Simulation summary

## PtNiCoFe in Imm2, no. 44
PBEsol results
near-Fermi-level density of states (DOS, window half-width ≈ 0.4 eV): 1.100 states/eV per atom
spin polarisation near the Fermi level: -40.44 %
highest spin moment of any atom: 2.657 μ_B
mixing enthalpy with respect to P4mm FeCoNi₂ and P4mm FeCoPt₂: -30.60 meV per atom

## ZrZnO₃ in R3c, no. 161, (112̄0)-oriented surface, slab thickness = 5.3 Å
rigid-ion Morse (force field) results
surface energy: 2.09 J m⁻²

## K8SnSi3O12 in Pm
LDA results
remark: doubtful
directional harmonic mean hole mass ⟨1/m_h*⟩⁻¹: 1.803 m₀

## Al₃CuTi₂ in Cm, no. 8, (010)-oriented surface, slab thickness = 3.8 Å
PBE results
near-Fermi-level density of states (DOS, window half-width ≈ 0.2 eV): 1.201 states/eV per atom